Computed values

Compound & Case & Method & Remark & Result \\
\hline
otherwise H-covered Si(001)-2×1 with rebonded SB steps & reaction P(SiH3)3(g) → P(SiH3)2* + SiH3* (dissociative adsorption) at two neighbouring rebonded atoms at a step's foot (bare Si and bare Si), 4.73 nm² cell & r2SCAN+rVV10 & - & ZPE correction to the activation barrier, relative to the adsorbed state -0.03 eV; change in the transition-state energy on including ZPE, versus separated reactants 0.02 eV; ZPE contribution to the adsorption energy of the precursor state before reaction 0.04 eV; zero-point vibrational energy (ZPVE) correction to the reaction energy of the product relative to the separated reactants 0.04 eV \\
single-silanol-terminated (101) surface of α-cristobalite SiO$_{2}$ with a hydroxyl density of 4.9 nm⁻² & etch step (*O)3Zr(OH) + HF(g) + H2O(g) → (*O)3ZrF + H2O(g) + H2O(g) (HF replacing OH, with H2O as the proton's relay; Zr in place of the reacting Si atom), 1.63 nm² cell & r2SCAN+rVV10 & the saddle covers only a later part of the step; the saddle may be that of another motion & zero-point correction to the activation barrier (from the start of the path) -0.04 eV; transition-state ZPVE relative to that of the separated reactants 0.21 eV \\